First-principles data

Crystal, Case, Method, Remark, Onset of the O K-edge absorption (where the cross-section reaches 0.25 Mb) [eV], Centroid of the O K-edge absorption (over 528 to 548 eV) [eV], Peak energy of the O K-edge absorption (1st of 3 peaks) [eV], Peak energy of the O K-edge absorption (2nd of 3 peaks) [eV], Peak energy of the O K-edge absorption (3rd of 3 peaks) [eV]
InGaZnO4 in the amorphous phase, "O atom (neighbours Ga at 1.90 Å (which has 4 O), Zn at 2.14 Å (4 O), In at 2.18 Å (4 O), Zn at 2.22 Å (4 O); 2.51 Å from the defect) at an O vacancy (charge +2; the missing O was bonded to 1 Ga and 3 Zn; nearest metals Zn at 2.1 Å, Zn at 2.1 Å, Ga at 2.1 Å, Zn at 2.3 Å and Ga at 3.1 Å), broadening of 1 eV, energy axis shifted so the ZnO peak matches experiment", LAK with a full core hole on r2SCAN geometries, such values missed their lab check; a learned potential made the glass, 531.82, 538.00, 534.6, 536.5, 543.2